With r2SCAN+rVV10, we obtain for the reaction Hacac → acac* + H* (by O-H scission; Hacac = acetylacetone (enol)) on Cu2O(100) with 5.6 bridging OH per nm² (a model of copper's native oxide) (1.43 nm² cell) (remark: not checked against measurements) a reaction energy (from the separated reactants to the adsorbed products, with the surface annealed) of -1.00 eV.
Calculations on the reaction CH2CN(CH2)CH2* → CH2CNCH2* + CH2* on Si-terminated NiSi2(111) with rev-vdW-DF2 (remark: not checked against measurements) yield a reaction energy (each species adsorbed separately) of 0.61 eV.
Calculations on the reaction Si-O + HF → Si-F + H-O of one molecule with one Si-O bond in amorphous SiO2 (at one 1.62 Å bond picked as typical, with the attacked Si bonded to 4 O, and the leaving O to 2 Si at an angle of 128° to the bond) with r2SCAN on r2SCAN+rVV10 geometries (remark: the same calculation in r2SCAN+rVV10 missed its lab check on reaction energies; a learned potential made the glass) yield a reaction energy (from the free gas and the empty glass, negative if favourable) of 0.40 eV.
With optB88-vdW//rev-vdW-DF2, we obtain for the reaction N2H4* + F* → NH2NH* + HF* on Mo(110) precovered with 7.1 F per nm² (1.12 nm² cell) (remark: not checked against measurements; the layer rearranges into a higher form than its reference, and a lower one may exist; an adsorbed state may be short-lived) a reaction energy (each species adsorbed separately) of 0.55 eV.
With optB88-vdW//rev-vdW-DF2, we obtain for the reaction CH3O* → HCHO* + H* on Al-terminated Al3Ta(110) (remark: not checked against measurements) a reaction energy (each species adsorbed separately) of 1.22 eV.
With RPBE//r2SCAN+rVV10, we obtain for the etch step (*Si)SiF3 + F(g) → *Si• + SiF4(g) (F• breaking the last Si-Si back bond; once the site has reacted with 2 HF) on Si(111) with one H on each top Si atom (lateral cell area of 1.15 nm²) (remark: not checked against measurements) a reaction energy (from the separated reactants to the separated products) of -5.02 eV.
Calculations on the reaction Al(CH3CH(CH2)CH3)(EtCp)* → Al(CH3CH(CH2)CH3)* + (EtCp)* on Al/Ir-terminated IrAl(110) with optB88-vdW//rev-vdW-DF2 (remark: this method puts whole depositions too far uphill) yield a reaction energy (each species adsorbed separately) of -0.09 eV.
Calculations on the reaction Si-O + HBr → Si-Br + H-O of one molecule with one Si-O bond in hybrid organosilica glass (SiCOH) with CH2 substituted for one in four bridging oxygens (simulation cell Si32C16O48H32) (a single 1.62 Å bond, picked for its low product energy, between the attacked Si (bound to 4 O) and the leaving O (bound to 2 Si, bond angle 131°)) with PBE0-D3(BJ) on r2SCAN+rVV10 geometries (remark: the same calculation in r2SCAN+rVV10 missed its lab check on reaction energies; the glass is a bond-switching model) yield a reaction energy (from the free gas and the empty glass, negative if favourable) of -0.07 eV.